Calculated properties

MgNi2 (Fd-3m)
functional: DFT (r2SCAN)
formation enthalpy: -0.2 eV/atom
expt.: MgNi2 (MgNi2 type (C36), P63/mmc): formation enthalpy -55.3 kJ/mol, or -0.191 eV/atom (298 K)

Dy2Pt6Ga (C2/m)
functional: DFT (r2SCAN)
formation enthalpy: -1.1 eV/atom

Sc2Si2Te3Se2S (P1)
functional: r2SCAN+rVV10
formation enthalpy: -1.0 eV/atom

ordered AgInTe1.5S0.5 (C2)
functional: r2SCAN+rVV10
formation enthalpy: -0.4 eV/atom

MoSn15Ge16Si31N (P1)
functional: DFT (r2SCAN)
formation enthalpy: 0.1 eV/atom

Ca2TiSiO6 (P21/c)
functional: DFT (r2SCAN)
formation enthalpy: -3.3 eV/atom

PbSnSeS (Cm)
functional: vdW-DF3-opt2
formation enthalpy: -0.5 eV/atom

K2Ba3Ag18 (P6/mmm)
functional: r2SCAN+rVV10
formation enthalpy: -0.1 eV/atom

LiLa3SiS7 (P63)
functional: hybrid DFT (HSE06)
formation enthalpy: -2.0 eV/atom

Sc6HfSe8 (Fm-3m)
functional: DFT (r2SCAN)
formation enthalpy: -1.8 eV/atom

Y3Si4 (Cmcm)
functional: r2SCAN+rVV10
formation enthalpy: -0.8 eV/atom

NaBiS2 (C2/c)
functional: r2SCAN+rVV10
formation enthalpy: -0.9 eV/atom

KInO2 (P63/mmc)
functional: DFT (r2SCAN)
formation enthalpy: -1.8 eV/atom

ZrMo3Te6I2 (P63/mmc)
functional: r2SCAN+rVV10
formation enthalpy: -0.4 eV/atom

CsMg6Ti11Cd3ZnB30 (P3m1)
functional: DFT (r2SCAN)
formation enthalpy: -0.7 eV/atom

SrHf6N4S4 (P2/m)
functional: DFT (r2SCAN)
formation enthalpy: -1.8 eV/atom

MgZnSn2As4 (I-4)
functional: r2SCAN+rVV10
formation enthalpy: -0.3 eV/atom

Ba2LuMgH3O3 (R3m)
functional: HSEsol
formation enthalpy: -2.0 eV/atom

NbMoTe3I (Pmmn)
functional: r2SCAN+rVV10
formation enthalpy: -0.4 eV/atom

NiPt2GaSb2 (P63/mmc)
functional: DFT (r2SCAN)
formation enthalpy: -0.5 eV/atom

BiTiRuO6 (P312)
functional: r2SCAN+rVV10
formation enthalpy: -2.0 eV/atom

Sc3SbS6 (C2/m)
functional: r2SCAN+rVV10
formation enthalpy: -1.7 eV/atom

Co4Ni16OsPt19 (I4/m)
functional: DFT (r2SCAN)
formation enthalpy: -0.1 eV/atom

Ga15Al16Si2As31 (R3m)
functional: HSEsol
formation enthalpy: -0.5 eV/atom